A neutral Ge vacancy defect (Vac_Ge) (site 3 of 6) in SnGe3 in R3m, rhombohedral (supercell size: 32 atoms, chemical potential limit: Ge-rich) was studied in DFT-r2SCAN, where its energy of formation equals 2.4 eV.

Y2PtIn (110) in P4/mmm, tetragonal (d_slab = 10.0 Å) was studied in DFT-PBEsol, where its electronic density of states near the Fermi level (within about 0.2 eV) equals 0.677 states/eV per atom.

Within r2SCAN+SOC, AuCu2 in P63/mmc, hexagonal is found to have an electronic density of states near the Fermi level (within about 0.4 eV) of 0.309 states/eV per atom.

A neutral Ir vacancy defect (Vac_Ir) (site 2 of 3) in MoIr2Co in Amm2, orthorhombic (32-atom host supercell) was studied in DFT-r2SCAN, where its electronic density of states near the Fermi level (within about 0.4 eV) equals 0.630 states/eV per atom, its DOS spin polarization near E_F equals 7.90 % and its maximum local spin moment equals 1.597 μB.

Within r2SCAN+D3(BJ), TaNbI6Br2 in C2, monoclinic is found to have a TaI3Br–NbI3Br mixing energy (C2/m endmembers as reference) of -2.195 meV/atom.

B replacing N (B_N) (next to 3 Mo and 3 V) in V3Mo5N8 in P-3m1, trigonal (1 out of 16) was studied in DFT (LDA) (remark: doubtful: it includes the strain energy of another functional's geometry), where its substitution energy E_sub equals 2.1 eV.

Mg replacing Zn (Mg_Zn) in LiNbO3-type ZnTiO3 in R3c, rhombohedral (1 out of 8) was studied in DFT-r2SCAN, where its cell length a equals 5.081 Å, its c equals 13.75 Å, its mean distance between the dopant and its 6 nearest neighbours equals 2.088 Å and its atomic volume change ΔΩ/Ω_0 equals -0.064 %.

Br substituting for Te (next to 1 Pd, 2 Pt and 1 Se) in PtPdTe2Se2 in Pc (1 in 8) was studied in PET-OMAD-S (machine-learned potential), where its substitution energy E_sub equals 0.2 eV.

Within DFT-PBEsol, KAsF6 (001) in C2/m, monoclinic (d_slab = 12.6 Å) is found to have a surface energy per unit area of 0.0 J/m2.

MoCu5 (110) in P4/mmm, tetragonal (d_slab = 5.4 Å) was studied in DFT-PBEsol, where its calculated electronic band gap equals 0.0 eV.

Within DFT-r2SCAN, As replacing S (As_S) (site 2 of 3) in a sheet of WMoS3Se (8.33% As substitution) is found to have an out-of-plane distance between the outermost atoms of 3.477 Å, a mean distance between the dopant and its 3 nearest neighbours of 2.558 Å and a relative variation of the area per atom of 1.044 %.

Within DFT-PBEsol, Sc2GaAlAs4 in Amm2, orthorhombic is found to have a transverse wave speed c_T in a polycrystalline solid of 1.292 km s⁻¹ and an elastic Debye temperature θ_D of 149.1 K.